Relaxed structures from a DFT study of Al(CH3CH(CH2)CH3)(hfac) adsorbed on Al/Cu-terminated θ-CuAl2(101)

They can include metastable forms and reference structures, such as a clean host or a free molecule. Learned potentials proposed many of the starting structures, and made any amorphous part.

A slab (Al65C9Cu32F6H10O2), relaxed in rev-vdW-DF2 with the first 40 atoms held:
124
Lattice="14.366 0 0 -5.9777 13.0633 0 0 0 25" pbc="T T F"
Al 4.841 0.175 6
Al 9.481 1.808 6
Al -0.245 3.441 6
Al 4.395 5.074 6
Al 9.035 6.707 6
Al -0.691 8.339 6
Al 3.949 9.972 6
Al 8.589 11.605 6
Cu 0.677 1.055 6.348
Cu 5.317 2.688 6.348
Cu 9.958 4.321 6.348
Cu 0.232 5.954 6.348
Cu 4.872 7.587 6.348
Cu 9.512 9.22 6.348
Cu -0.214 10.852 6.348
Cu 4.426 12.485 6.348
Al 12.49 0.901 6.696
Al 2.764 2.534 6.696
Al 7.404 4.167 6.696
Al -2.322 5.8 6.696
Al 2.318 7.433 6.696
Al 6.958 9.066 6.696
Al -2.768 10.699 6.696
Al 1.872 12.332 6.696
Al 7.045 1.556 7.896
Al 11.685 3.189 7.896
Al 1.959 4.822 7.896
Al 6.599 6.455 7.896
Al -3.127 8.088 7.896
Al 1.513 9.721 7.896
Al 6.153 11.353 7.896
Al -3.573 12.986 7.896
Cu 4.492 1.402 8.244
Cu 9.132 3.035 8.244
Cu -0.594 4.668 8.244
Cu 4.046 6.301 8.244
Cu 8.686 7.934 8.244
Cu -1.04 9.567 8.244
Cu 3.6 11.2 8.244
Cu 8.24 12.833 8.244
Al 10.033 0.646 8.568
Al 0.336 2.288 8.581
Al 4.941 3.911 8.582
Al 9.594 5.534 8.59
Al -0.143 7.181 8.573
Al 4.525 8.814 8.599
Al 9.123 10.451 8.596
Al -0.562 12.061 8.617
Al 12.472 0.898 9.704
Al 7.378 4.116 9.748
Al 2.296 7.36 9.722
Al -2.793 10.652 9.749
Al 2.757 2.466 9.769
Al -2.335 5.764 9.756
Al 6.949 9.02 9.849
Al 1.871 12.293 9.782
Cu 8.255 1.746 10.121
Cu -1.435 3.377 10.124
Cu 3.188 4.972 10.147
Cu 7.835 6.613 10.129
Cu -1.896 8.266 10.146
Cu 3.667 0.087 10.161
Cu 2.758 9.902 10.19
Cu 7.381 11.548 10.252
Al 5.749 1.494 10.518
Al 10.361 3.24 10.479
Al 0.641 4.77 10.508
Al 5.3 6.349 10.481
Al 9.916 8.053 10.513
Al 0.182 9.706 10.532
Al 4.865 11.288 10.474
Al -4.872 12.964 10.516
Al 9.987 0.685 11.485
Al -0.218 7.09 11.641
Al 4.452 8.656 11.578
Al 9.133 10.389 11.616
Al 0.214 2.192 11.694
Al 4.872 3.808 11.653
Al 9.517 5.508 11.684
Al -0.566 12.017 11.706
Cu 12.065 2.057 11.985
Cu 2.337 3.595 12.039
Cu 6.996 5.195 12.031
Cu -2.741 6.895 12.034
Cu 1.892 8.455 11.954
Cu -3.127 11.776 12.036
Cu 7.546 0.346 12.089
Cu 6.573 10.087 12.184
Al 7.395 2.825 12.341
Al 12.099 4.529 12.342
Al 6.949 7.647 12.338
Al 6.48 12.761 12.31
Al 2.771 1.215 12.353
Al 2.31 6.088 12.351
Al -2.729 9.39 12.354
Al 2.03 11.014 12.375
O 3.106 11.148 13.946
O 5.654 12.216 13.885
Al 3.884 12.865 14.016
C 6.094 10.834 14.093
H 9.869 2.95 14.309
F 8.257 11.767 14.483
C 3.738 10.108 14.625
C 5.079 9.972 14.689
F 1.605 9.084 14.882
C 7.308 10.928 15.003
H 12.007 1.74 15.098
F 7.89 9.72 15.198
H 5.454 9.123 15.267
C 9.601 3.08 15.375
H 8.503 3.157 15.44
C 2.807 9.303 15.487
H 10.027 4.042 15.702
C 9.488 0.584 15.784
F 3.33 8.104 15.821
H 8.388 0.652 15.869
C 11.663 1.855 16.141
C 10.135 1.913 16.205
F 7.012 11.428 16.237
H 12.112 2.78 16.533
H 3.82 12.843 16.482
F 2.521 9.96 16.648
H 12.061 1.008 16.719
H 9.854 2.103 17.259

A slab (Al65C9Cu32F6H10O2), relaxed in rev-vdW-DF2 with the first 40 atoms held:
124
Lattice="14.366 0 0 -5.9777 13.0633 0 0 0 25" pbc="T T F"
Al 4.841 0.175 6
Al 9.481 1.808 6
Al -0.245 3.441 6
Al 4.395 5.074 6
Al 9.035 6.707 6
Al -0.691 8.339 6
Al 3.949 9.972 6
Al 8.589 11.605 6
Cu 0.677 1.055 6.348
Cu 5.317 2.688 6.348
Cu 9.958 4.321 6.348
Cu 0.232 5.954 6.348
Cu 4.872 7.587 6.348
Cu 9.512 9.22 6.348
Cu -0.214 10.852 6.348
Cu 4.426 12.485 6.348
Al 12.49 0.901 6.696
Al 2.764 2.534 6.696
Al 7.404 4.167 6.696
Al -2.322 5.8 6.696
Al 2.318 7.433 6.696
Al 6.958 9.066 6.696
Al -2.768 10.699 6.696
Al 1.872 12.332 6.696
Al 7.045 1.556 7.896
Al 11.685 3.189 7.896
Al 1.959 4.822 7.896
Al 6.599 6.455 7.896
Al -3.127 8.088 7.896
Al 1.513 9.721 7.896
Al 6.153 11.353 7.896
Al -3.573 12.986 7.896
Cu 4.492 1.402 8.244
Cu 9.132 3.035 8.244
Cu -0.594 4.668 8.244
Cu 4.046 6.301 8.244
Cu 8.686 7.934 8.244
Cu -1.04 9.567 8.244
Cu 3.6 11.2 8.244
Cu 8.24 12.833 8.244
Al 10.034 0.647 8.582
Al 0.293 2.275 8.577
Al 4.93 3.914 8.587
Al 9.568 5.548 8.598
Al -0.145 7.167 8.592
Al 4.519 8.823 8.582
Al 9.162 10.451 8.578
Al -0.58 12.075 8.596
Al 2.734 2.462 9.721
Al 7.38 4.094 9.739
Al 2.304 7.426 9.737
Al 6.953 9.037 9.726
Al 12.466 0.86 9.755
Al -2.357 5.748 9.761
Al -2.787 10.647 9.767
Al 1.868 12.284 9.759
Cu 3.633 0.087 10.142
Cu -1.466 3.362 10.148
Cu -1.918 8.258 10.137
Cu 7.395 11.548 10.118
Cu 8.275 1.718 10.153
Cu 3.187 5.019 10.187
Cu 7.797 6.65 10.194
Cu 2.762 9.895 10.154
Al 5.731 1.489 10.505
Al 10.343 3.162 10.518
Al 0.607 4.776 10.519
Al 9.908 8.06 10.514
Al 0.159 9.712 10.478
Al 4.832 11.318 10.516
Al -4.893 12.956 10.501
Al 5.189 6.544 10.564
Al 4.888 3.82 11.594
Al -0.243 7.108 11.623
Al 9.084 10.384 11.646
Al 9.966 0.574 11.662
Al 0.21 2.189 11.658
Al 9.507 5.491 11.669
Al -0.674 12.022 11.68
Cu 2.322 3.557 11.944
Al 4.367 8.871 11.899
Cu 6.593 10.154 11.933
Cu 7.441 0.322 12.043
Cu 12.057 1.983 12.037
Cu 6.982 5.203 11.967
Cu -2.755 6.88 12.038
Cu 1.788 8.538 11.98
Cu -3.188 11.77 12.04
Al 2.75 1.193 12.348
Al 2.33 6.133 12.288
Al 1.829 10.988 12.349
Al 6.541 12.661 12.331
Al 7.386 2.829 12.353
Al 12.03 4.488 12.354
Al 6.801 7.728 12.436
Al -2.764 9.377 12.359
O 4.411 8.589 13.817
O 2.897 6.355 14.082
C 5.557 7.807 14.245
Al 2.634 8.253 14.227
C 4.019 5.853 14.736
C 5.202 6.492 14.801
F 3.006 3.701 14.883
H 0.097 6.931 14.852
F 6.578 9.87 14.933
H -0.017 9.419 15.088
C 6.285 8.609 15.321
H 5.986 6.001 15.381
C 3.717 4.638 15.569
F 7.456 7.997 15.654
H -1.332 7.405 15.791
C -0.231 7.403 15.795
C 1.874 8.804 15.944
F 4.838 4.044 16.031
C 0.333 8.818 15.953
H 2.266 9.813 16.173
F 5.554 8.723 16.468
F 2.952 4.974 16.646
H 0.108 6.755 16.62
H 2.248 8.14 16.747
H -1.317 9.511 17.211
C -0.216 9.477 17.222
H 0.156 10.507 17.326
H 0.097 8.914 18.115

A slab (Al65C9Cu32F6H10O2), relaxed in rev-vdW-DF2 with the first 40 atoms held:
124
Lattice="14.366 0 0 -5.9777 13.0633 0 0 0 25" pbc="T T F"
Al 4.841 0.175 6
Al 9.481 1.808 6
Al -0.245 3.441 6
Al 4.395 5.074 6
Al 9.035 6.707 6
Al -0.691 8.339 6
Al 3.949 9.972 6
Al 8.589 11.605 6
Cu 0.677 1.055 6.348
Cu 5.317 2.688 6.348
Cu 9.958 4.321 6.348
Cu 0.232 5.954 6.348
Cu 4.872 7.587 6.348
Cu 9.512 9.22 6.348
Cu -0.214 10.852 6.348
Cu 4.426 12.485 6.348
Al 12.49 0.901 6.696
Al 2.764 2.534 6.696
Al 7.404 4.167 6.696
Al -2.322 5.8 6.696
Al 2.318 7.433 6.696
Al 6.958 9.066 6.696
Al -2.768 10.699 6.696
Al 1.872 12.332 6.696
Al 7.045 1.556 7.896
Al 11.685 3.189 7.896
Al 1.959 4.822 7.896
Al 6.599 6.455 7.896
Al -3.127 8.088 7.896
Al 1.513 9.721 7.896
Al 6.153 11.353 7.896
Al -3.573 12.986 7.896
Cu 4.492 1.402 8.244
Cu 9.132 3.035 8.244
Cu -0.594 4.668 8.244
Cu 4.046 6.301 8.244
Cu 8.686 7.934 8.244
Cu -1.04 9.567 8.244
Cu 3.6 11.2 8.244
Cu 8.24 12.833 8.244
Al 10.025 0.64 8.595
Al 0.298 2.274 8.582
Al 4.92 3.906 8.576
Al 9.573 5.556 8.59
Al -0.116 7.18 8.569
Al 4.514 8.798 8.624
Al 9.153 10.445 8.594
Al -0.582 12.085 8.577
Al 7.371 4.106 9.686
Al -2.346 5.766 9.741
Al 6.959 9.041 9.75
Al -2.773 10.654 9.748
Al 12.459 0.866 9.762
Al 2.736 2.473 9.76
Al 2.296 7.38 9.771
Al 1.852 12.272 9.766
Cu 8.267 1.729 10.145
Cu -1.481 3.369 10.139
Cu 3.176 4.989 10.145
Cu -1.879 8.28 10.145
Cu 7.368 11.556 10.129
Cu 3.626 0.084 10.15
Cu 7.86 6.643 10.246
Cu 2.757 9.89 10.151
Al 5.72 1.474 10.496
Al 0.63 4.79 10.509
Al 5.24 6.455 10.522
Al 9.944 8.037 10.499
Al 0.214 9.698 10.508
Al 4.821 11.356 10.491
Al -4.898 12.965 10.502
Al 10.239 3.291 10.586
Al 9.952 0.609 11.647
Al 4.816 3.771 11.619
Al -0.139 7.14 11.62
Al 9.029 10.4 11.597
Al 0.206 2.207 11.659
Al 4.46 8.78 11.72
Al -0.676 11.98 11.688
Cu 6.876 5.142 11.885
Cu 7.423 0.319 12.032
Cu 12.028 2.013 12.018
Cu 2.311 3.597 12.034
Al 9.405 5.674 12.05
Cu -2.6 6.901 11.994
Cu 1.941 8.514 12.049
Cu 6.511 10.206 11.999
Cu -3.186 11.732 12.007
Al 7.386 2.806 12.326
Al 11.982 4.51 12.279
Al 7.057 7.849 12.346
Al 2.755 1.203 12.353
Al 2.344 6.11 12.357
Al 1.883 11.008 12.358
Al 6.501 12.687 12.359
Al -3.001 9.34 12.554
O 9.197 6.512 13.805
C 8.045 7.31 14.177
Al 10.962 6.943 14.27
O -3.673 8.816 14.307
F 6.855 5.271 14.642
H -1.116 4.695 14.738
H 10.709 3.988 14.909
C 8.361 8.587 14.855
C 9.526 9.254 14.906
C 7.175 6.495 15.132
F -4.067 11.502 15.066
F 6.007 7.146 15.385
H 7.522 9.038 15.388
C -1.099 4.629 15.842
C -4.652 10.486 15.754
C 10.823 4.003 16.009
H -0.809 3.599 16.102
C -2.85 6.446 16.092
H -0.309 5.31 16.194
F 8.543 10.949 16.246
H 11.073 2.977 16.319
F 7.779 6.273 16.332
H 9.843 4.265 16.438
C 11.906 4.998 16.435
H -2.033 7.135 16.374
H 10.646 6.752 16.707
F -3.837 10.217 16.809
H 12.002 4.924 17.535

A slab (Al65C9Cu32F6H10O2), relaxed in rev-vdW-DF2 with the first 40 atoms held:
124
Lattice="14.366 0 0 -5.9777 13.0633 0 0 0 25" pbc="T T F"
Al 4.841 0.175 6
Al 9.481 1.808 6
Al -0.245 3.441 6
Al 4.395 5.074 6
Al 9.035 6.707 6
Al -0.691 8.339 6
Al 3.949 9.972 6
Al 8.589 11.605 6
Cu 0.677 1.055 6.348
Cu 5.317 2.688 6.348
Cu 9.958 4.321 6.348
Cu 0.232 5.954 6.348
Cu 4.872 7.587 6.348
Cu 9.512 9.22 6.348
Cu -0.214 10.852 6.348
Cu 4.426 12.485 6.348
Al 12.49 0.901 6.696
Al 2.764 2.534 6.696
Al 7.404 4.167 6.696
Al -2.322 5.8 6.696
Al 2.318 7.433 6.696
Al 6.958 9.066 6.696
Al -2.768 10.699 6.696
Al 1.872 12.332 6.696
Al 7.045 1.556 7.896
Al 11.685 3.189 7.896
Al 1.959 4.822 7.896
Al 6.599 6.455 7.896
Al -3.127 8.088 7.896
Al 1.513 9.721 7.896
Al 6.153 11.353 7.896
Al -3.573 12.986 7.896
Cu 4.492 1.402 8.244
Cu 9.132 3.035 8.244
Cu -0.594 4.668 8.244
Cu 4.046 6.301 8.244
Cu 8.686 7.934 8.244
Cu -1.04 9.567 8.244
Cu 3.6 11.2 8.244
Cu 8.24 12.833 8.244
Al 10.045 0.634 8.623
Al 0.319 2.28 8.595
Al 4.95 3.921 8.577
Al 9.582 5.54 8.596
Al -0.15 7.174 8.583
Al 4.475 8.805 8.576
Al 9.128 10.455 8.589
Al -0.564 12.076 8.569
Al 12.49 0.878 9.749
Al 2.758 2.49 9.749
Al 6.926 9.006 9.687
Al -2.793 10.655 9.749
Al 7.385 4.109 9.765
Al -2.352 5.768 9.767
Al 2.289 7.371 9.758
Al 1.851 12.278 9.768
Cu 3.651 0.115 10.142
Cu -1.467 3.392 10.129
Cu 7.824 6.631 10.145
Cu -1.929 8.268 10.143
Cu 2.73 9.887 10.145
Cu 8.288 1.726 10.151
Cu 3.181 4.983 10.15
Cu 7.412 11.543 10.246
Al 5.743 1.535 10.509
Al 10.352 3.192 10.491
Al 0.634 4.801 10.502
Al 5.276 6.372 10.495
Al 0.187 9.681 10.507
Al 4.793 11.356 10.522
Al -4.872 12.94 10.498
Al 9.801 8.198 10.591
Al 0.192 2.238 11.601
Al 9.509 5.512 11.646
Al 4.372 8.668 11.616
Al -0.585 12.031 11.6
Al 9.988 0.616 11.722
Al 4.855 3.817 11.69
Al -0.239 7.105 11.659
Cu 6.429 10.042 11.885
Cu 7.469 0.348 12.046
Cu 12.04 2.043 11.999
Cu 2.345 3.569 12.008
Cu 6.98 5.218 12.031
Cu -2.781 6.915 12.031
Cu 1.868 8.495 12.033
Cu -3.055 11.799 11.984
Al 8.957 10.57 12.05
Al 6.941 7.706 12.324
Al -2.82 9.405 12.322
Al 6.61 12.751 12.346
Al 7.412 2.842 12.36
Al 12.033 4.523 12.359
Al 2.311 6.102 12.352
Al 1.897 11.009 12.355
Al 2.528 1.176 12.554
O 8.742 11.41 13.809
C 7.592 12.213 14.179
O 1.86 0.652 14.315
Al -3.862 11.846 14.257
F 6.379 10.185 14.63
H -1.048 12.498 14.746
C 13.891 0.425 14.86
C 0.692 1.089 14.914
F 1.488 3.328 15.081
C 6.718 11.4 15.132
H 13.053 0.878 15.391
F 5.56 12.063 15.398
H -0.496 10.99 15.511
C -0.839 12.019 15.719
C 0.878 2.322 15.762
H -2.922 10.141 15.896
C -3.227 11.201 15.996
F -0.295 2.799 16.232
H -0.003 12.566 16.18
F 7.327 11.158 16.324
C -2.074 12.007 16.625
H -4.101 11.197 16.676
F 1.672 2.048 16.834
H -2.41 13.054 16.751
H -1.359 10.425 17.937
C -1.716 11.465 18.012
H -0.92 12.062 18.483
H -2.59 11.473 18.68
